Compound, Space group, Functional, ΔH_f [eV/atom]
Fe5Co9NiSi5, Pmn21, r²SCAN, -0.39
tetragonal Ti4V20W11Ag5, P4/mmm, GGA-PBEsol, -0.04
tetragonal ZrNiSiTe, P4/nmm, r²SCAN, -0.52
monoclinic YNiF5, C2/c, r²SCAN, -3.46
hexagonal actinium(III) fluoride (AcF3), P63/mmc, r²SCAN, -4.58
NaIr2Si2, P4/mbm, r²SCAN, -0.52
rhombohedral MgNi21In6N7, R-3, r²SCAN, -0.15
brannerite-type zinc metavanadate, C2/m, r2SCAN+U, -2.20
trigonal Bi2Ni6O9, P-3, r2SCAN+U, -1.15
KGeTe2, P-421c, GGA-PBEsol, -0.43
Hf2PbC, P63/mmc, r²SCAN, -0.72
cubic MoCoZn, F-43m, r²SCAN, 0.33